the reaction CH3CHC* → CH2CHC* + H* on Ni/Si-terminated NiSi(111) by rev-vdW-DF2 (remark: this method missed its lab check) → activation barrier relative to the adsorbed reactant 1.23 eV